Computed values

With r²SCAN with spin–orbit coupling, we obtain for mobile electrons in Al5AgTe8 (P-42m) an absolute Seebeck coefficient S(T = 600 K) at doping level N = 1e+18 cm⁻³ of -627 μV K⁻¹, an absolute Seebeck coefficient S(T = 600 K) at doping level N = 1e+19 cm⁻³ of -430 μV K⁻¹, an absolute Seebeck coefficient S(T = 600 K) at doping level N = 1e+20 cm⁻³ of -242 μV K⁻¹ and an absolute Seebeck coefficient S(T = 600 K) at doping level N = 1e+21 cm⁻³ of -94 μV K⁻¹.